Computed values

| compound | symmetry | system | theory | result |
|---|---|---|---|---|
| HfZr2SSe3Te2 | Cm | - | r2SCAN+D3(BJ) | mean atomic volume 27.0 Å³/atom |
| VW$_{2}$MoSi$_{8}$ | P4/mmm, tetragonal | neutral antisite tungsten on the vanadium sublattice ($\mathrm{W_{V}}$), 48-atom cell | HSE | electronic DOS in a window of about ±0.4 eV centered on the Fermi energy 0.168 states/eV per atom |
| ordered In$_{0.5}$Al$_{0.5}$N | Pm, monoclinic | substitutional carbon on the nitrogen site (CN) (site 3 of 8), 1 in 16 | r²SCAN | unit-cell edge length a 7.824 Å; cell parameter along the b axis 3.321 Å; unit-cell edge length c 7.988 Å; mean distance between the dopant and its 4 nearest neighbours 2.065 Å; relative change in volume per atom 0.894 % |
| ordered Ga$_{0.75}$Al$_{0.25}$P$_{0.75}$As$_{0.25}$ | Pmm2, orthorhombic | substitutional selenium on the phosphorus site (SeP) (site 3 of 6), 1 in 12 | r²SCAN | unit-cell edge length a 3.911 Å; cell parameter along the b axis 3.906 Å; unit-cell edge length c 22.08 Å; mean distance between the dopant and its 4 nearest neighbours 2.545 Å; relative change in volume per atom 0.872 % |
| ordered In$_{0.6}$Al$_{0.2}$Ga$_{0.2}$P | Pm, monoclinic | - | HSE | calculated electronic band gap 1.80 eV |
| Ag2TcI6 | R-3 | Re substituting for Tc, 1 in 4 | GGA-PBEsol | electronic DOS in a window of about ±0.4 eV centered on the Fermi energy 0.855 states/eV per atom; largest local magnetic moment (spin contribution) 0.001 μB |
| Sr$_{2}$OsO$_{6}$ | P-3, trigonal | - | HSE | calculated widest band gap in the vicinity of the Fermi level 1.858 eV; calculated gap between the highest occupied and lowest unoccupied levels 1.858 eV |
| CaLaAuZn | F-43m | (110) surface, 10.3 Å film | r2SCAN+SOC | electronic DOS in a window of about ±0.2 eV centered on the Fermi energy 0.765 states/eV per atom |